We ran PET-OMat-S (machine-learned potential) on Br₆CdLi₂Pb (No. 146) and found that its lowest optical phonon at the zone centre (negative if imaginary) is 44.44 cm⁻¹.
When NiAs-type PdTe is calculated with N12, the density of states within about 0.2 eV of the Fermi level is 0.507 states/eV per atom and the mean Fermi velocity is 5.898 10⁵ m/s.
We ran PBEsol on MgZn5Y4Mn2 (I4mm) and found that its net magnetic moment is 0.53 μB/atom.
In the lab, PbSnS2 (Pnma) shows an optical gap of 1.05 eV. We ran HSE06 on PbSnS2 (C2/m) and found that its theoretical band gap is 0.20 eV.
When V3S2Se3Te (Cm) is calculated with rVV10, the formation energy is -0.69 eV/atom.
When Cl₆MgSn (No. 148) is calculated with r²SCAN+SOC, the theoretical smallest direct gap is 2.855 eV.
We ran r2SCAN on Cd₂MgTe₄Zn (No. 160) and found that its mean electron effective mass is 0.13 m_e.
We ran HLE17 on Al₄As₄InP (No. 160) and found that its hole mass (harmonic mean over directions) is 0.312 m_e.
We ran HSE06+D3 on I₆Mg₂Zn (No. 12) (lattice fixed to that of Mg₂CdI₆) and found that its theoretical band gap is 3.44 eV.
When Al₂Cu₂S₃Se (No. 5) is calculated with MACE-MPA-0 (machine-learned potential), the lowest optical phonon at the zone centre (negative if imaginary) is 70.03 cm⁻¹.
When BeHg₄Se₅ (No. 82) ((001) biaxial strain, ε = +2%) is calculated with PBE0, the theoretical smallest direct gap is 1.083 eV.
We ran r2SCAN on Ge₄NiPt₃Ti₄ (No. 215) and found that its mean electron effective mass is 1.25 m_e.
When orthorhombic β-AlLiO₂ is calculated with DD-r²SCANH, the theoretical smallest direct gap is 9.437 eV.
When C₂N₃Zr₅ (No. 187) is calculated with HISS, the volume is 12.6 Å³/atom.
We ran PBEsol on Cu₂O₄Sr (No. 53) and found that its volume is 13.5 Å³/atom.
We ran HSE06 on Ca₂GaNRh (No. 123) and found that its density of states within about 0.2 eV of the Fermi level is 0.446 states/eV per atom, its shear modulus (Hill average) is 36.96 GPa, its Young's modulus (Hill average) is 95.91 GPa, its elastic constant C11 is 128.4 GPa, its elastic constant C12 is 10.95 GPa and its elastic constant C13 is 54.86 GPa.
When CuNaSe (No. 63) (at 8 GPa) is calculated with PBEsol (remark: without LO-TO splitting), the highest zone-center phonon frequency is 334 cm-1.
We ran evGW0@r²SCAN on Ge₂MgSe₂Te (No. 71) and found that its theoretical band gap is 0.35 eV.
When half-Heusler PbPtZr is calculated with PET-OMat-S (machine-learned potential), the formation energy is -0.73 eV/atom.
We ran MACE-MPA-0 (machine-learned potential) on C₃CrSiTi (No. 156) and found that its bulk modulus is 147 GPa.
When AsLaRu₂Si (No. 107) ((001) biaxial strain, ε = -1%) is calculated with PET-MAD-S 1.6 (machine-learned potential), the lowest optical phonon at the zone centre (negative if imaginary) is 97.24 cm⁻¹.
We ran HSE06 on GeS₂ (No. 122) ((110) biaxial strain, ε = +1.2%) and found that its strain normal to the (110) plane is -1.083 %.
We ran PBEsol on AlAs₃Ga₂ (No. 119) ((001) biaxial strain, ε = +1%) (remark: without LO-TO splitting) and found that its highest zone-center phonon frequency is 367 cm-1.
In the lab, BaBi2O6 (P-31m) shows an optical gap of 2.6 eV (diffuse reflectance). When BaBi₂O₆ (No. 162) is calculated with r2SCAN, the theoretical smallest direct gap is 1.933 eV.